First-principles data

compound	symmetry	case	theory	remark	result
Fe4HfZr	P-3m1	-	PBEsol	-	net spin moment 0.92 Bohr magnetons per atom
Al4PtSc2Sn2	I4/mmm	-	r²SCAN	-	V/N 19.7 Å3/atom
CrMo2N	P63/mmc	-	optPBE-vdW	-	DOS within ~0.2 eV of EF 1.016 states/eV per atom; spin polarization around the Fermi energy 0.19 %; maximum local spin moment 2.299 Bohr magnetons
Pt3S2Se2Te2	-	isolated sheet, isotropic in-plane strain of +2%	r²SCAN	-	mean NN distance 2.493 angstrom; geometric thickness (center to center of the outermost atoms) 3.200 angstrom; minimum first-shell coordination distance d_min of Pt 2.406 angstrom; maximum first-shell Pt–neighbour separation r_max 2.698 angstrom
AuIrY2	Fm-3m	-	RPA@r²SCAN	doubtful: it includes the strain energy of another functional's geometry	formation energy from the elements -0.85 eV/atom
In6Te2S	C2/m	-	PET-MAD-S 1.6 (machine-learned potential)	-	formation energy from the elements -0.30 eV/atom
Ga2MgN4Si	I-42m	-	WC	-	theoretical energy gap 2.82 eV
HfVS3Te	P3m1	+1.5% biaxial strain in the (0001) plane	LDA	-	theoretical energy gap 0.00 eV
body-centered cubic silver orthophosphate	-	-1.6% [001] uniaxial strain	TASK	-	theoretical energy gap 1.33 eV
UCoGa	P-62m	+2.4% biaxial strain in the (0001) plane	MACE-MPA-0 (machine-learned potential)	-	V/N 17.0 Å3/atom
Al3In2P2Sb3	Cm	fixed Al3In2As2Sb3 cell	HSE06	-	theoretical energy gap 1.23 eV
AgCu4Ga	Cmmm	fixed Au4AgGa cell	optB88-vdW	-	DOS within ~0.2 eV of EF 0.346 states/eV per atom
H4FeO2Br2	C2/m	spins 90° spiral	PBEsol	-	mean NN distance 1.391 angstrom
CrAl8	I4/mmm	-	r²SCAN	-	DOS within ~0.2 eV of EF 0.466 states/eV per atom; spin polarization around the Fermi energy 5.45 %; maximum local spin moment 3.096 Bohr magnetons
PdSc2Zr	P4/mmm	-0.5% (001) biaxial strain	r²SCAN	-	lattice parameter a 3.304 angstrom; unit cell dimension c 7.598 angstrom; calculated density 5.758 g/cc; mean NN distance 2.929 angstrom; minimum first-shell coordination distance d_min of Zr 3.199 angstrom; maximum first-shell Zr–neighbour separation r_max 3.304 angstrom
Au2CTa2	R-3m	-	WC	-	DOS within ~0.2 eV of EF 0.484 states/eV per atom
iron(II) telluride	P63/mmc	-	MGGAC	-	theoretical energy gap 0.00 eV
Au3Mg5	Cmmm	-	HSE06	-	theoretical energy gap 0.00 eV
MgPt2Sc3	P4/mmm	-	PET-OMat-S (machine-learned potential)	-	C44 48.97 GPa; Poisson's ratio (Voigt–Reuss–Hill average) 0.302; isotropic aggregate VP 4.172 km s⁻¹; transverse elastic wave velocity in the polycrystal 2.222 km s⁻¹; θD from the mean sound velocity 274.6 K
AuCd2GaS4	I-42m	-	r²SCAN	-	V/N 23.2 Å3/atom
CoMoTa	I4mm	-	r²SCAN	-	DOS within ~0.2 eV of EF 0.682 states/eV per atom; mean magnitude of the group velocity on the Fermi surface 3.547 10⁵ m/s; spin polarization around the Fermi energy 28.96 %; maximum local spin moment 1.813 Bohr magnetons
Al5InP2Sb4	Cm	-	PET-MAD-S 1.6 (machine-learned potential)	-	G_VRH 29.41 GPa; polycrystalline Young's modulus (Hill) 75.21 GPa; Poisson's ratio (Voigt–Reuss–Hill average) 0.279; theoretical Vickers hardness (Hv, empirical model) 4.441 GPa; isotropic aggregate VP 4.847 km s⁻¹; transverse elastic wave velocity in the polycrystal 2.685 km s⁻¹
AgLiN2Sn	P-4m2	-	PBEsol	-	C44 23.68 GPa; Poisson's ratio (Voigt–Reuss–Hill average) 0.312; isotropic aggregate VP 4.875 km s⁻¹; transverse elastic wave velocity in the polycrystal 2.546 km s⁻¹; θD from the mean sound velocity 353.9 K
CuGa2PS2	I-4m2	+4.5% uniaxial strain along [001]	revTPSS	-	theoretical energy gap 0.58 eV